DFT-r2SCAN gives Na$_3$YSi$_2$O$_7$ (space group #173) a density of 3.08 g/cm³, an energy above competing phases of 12 meV/atom and a cohesive energy of 5.71 eV/atom.